crystal	space group	theory	remark	average high-frequency dielectric constant	static refractive index n(0) averaged over directions
BaTiN₂	#129	GAM	doubtful	8.881	2.980
ordered AlP₀.₅As₀.₂₅Sb₀.₂₅	#82	PBEsol	doubtful	9.787	3.128